## Rh3Sr/a-HfO2 gate stack
r2SCAN results
remark: a learned potential made the glass
metal work function after separation from the dielectric: 2.57 eV
unrelaxed interfacial separation energy per unit area: 2.45 J/m2

## trigonal PtSe2(0001) on top of hexagonal Ru(0001)
r²SCAN+rVV10 results
work of separation per unit area: 1.88 J/m2
shortest interfacial contact distance: 2.44 angstrom
contact potential difference: -0.213 eV